Simulation summary

## Si(100)(2×1)-Cl, one Cl atop each dimer atom, etch step (*Si)2(*SiCl)SiCl + Cl(g) → (*Si)2SiCl2 + *SiCl• (Cl• breaking the Si-Si dimer bond; biaxially strained by -2%), surface unit cell of 1.14 nm²
HSE06-D3(BJ)//r2SCAN+rVV10 results
remark: this method missed its lab check on barriers; a barrierless path may exist; semilocal DFT tends to lower or remove radicals' barriers; the saddle may be that of another motion; without the halogen atom's spin-orbit coupling
transition state energy with respect to the separated reactants: -0.14 eV

## gaseous Nb(CF3)Cl4, name: tetrachloro(trifluoromethyl)niobium
ωB97M-V//ωB97X-D3(BJ) results
Nb 4d weight in the excess-electron MO of the relaxed anion: 71 %
Cl 3p weight in the excess-electron MO of the relaxed anion: 23 %
fraction of the relaxed anion's excess-electron orbital outside the occupied free-atom shells: 6 %
root-mean-square (RMS) radius of the orbital occupied by the extra electron in the geometry-optimized anion: 1.6 Å

## dissociation of adsorbed Mo(OH)Cl₄ into adsorbed MoCl₄ and OH on the (110) surface of tetragonal MoSi₂, Mo/Si-terminated
rev-vdW-DF2 results
TS Mo···O distance (bond cleavage): 3.25 Å
magnitude of the TS imaginary frequency with the slab atoms held fixed: 73 cm^-1
net charge on the adsorbate at the saddle point (Bader partitioning): -1.40 e
change in forward activation energy on including zero-point energy: -0.03 eV

## β-Si3N4(0001) with 6.0 OH and 6.0 NH per nm², band of the antisymmetric deformation of CH3 bonded to Si (6 modes per cell) at the reacting site after the step O-H* + SiMe3(NMe2) → O-SiMe3* + HNMe2, 1.5 nm² cell
r2SCAN+rVV10 results
remark: such values missed their lab check in r2SCAN+rVV10; the product may have lower forms
lowest harmonic normal-mode frequency within the band: 1438 cm^-1
upper end of the band's harmonic frequency range: 1464 cm^-1
band position in the harmonic approximation with the electric vector perpendicular to the surface: 1463 cm^-1
harmonic frequency ω as probed by a surface-parallel IR field: 1447 cm^-1